Computed values

rhombohedral B2AsSb [R3m, rhombohedral], +2.4% biaxial strain in the (0001) plane, other dimensions held by WC -> calculated E_g^dir 1.036 eV
Cr8Al3C [P422] by PBEsol (remark: without LO-TO splitting) -> highest Γ-point phonon frequency 648 cm⁻¹